Calculated properties

compound & symmetry & case & functional & remark & result \\
\hline
cubic Y2O3 & Ia-3 & Ge on Y's site next to Si on Y's site, charge +2, on the Y site with 6 O at 2.25 to 2.33 Å, atom: Ge with 4 O at 1.78 to 1.82 Å, part of the defect & HSE06 ΔSCF on r²SCAN geometries & such values missed their lab check & Ge 2p core-level binding energy shift relative to substitutional Ge on the Y site in charge state +1 0.06 eV \\
hexagonal GeO$_2$ & - & V$_{\mathrm{O}}$-V$_{\mathrm{O}}$ associate, charge +2, atom: Ge with 4 O at 1.72 to 1.92 Å, part of the defect & HSE06 ΔSCF on r²SCAN geometries & such values missed their lab check; an unsure alignment & Ge 2p core-level binding energy shift from the defect-free crystal 1.55 eV \\